Computed values

HSE06 on r2SCAN geometries run on InGaZnO₄ (amorphous, quench rate = 3 K/ps), O atom (bonded to 2 In, 1 Ga and 1 Zn; 2.80 Å from the defect) at interstitial H (charge -1; as H on metal; nearest metals Zn at 1.6 Å, Ga at 2.0 Å, Zn at 2.2 Å, Zn at 2.8 Å and Ga at 2.9 Å) (remark: such values missed their lab check; a learned potential made the glass; usually not the lowest form at this charge) finished: C_Q(¹⁷O) = -2.44 MHz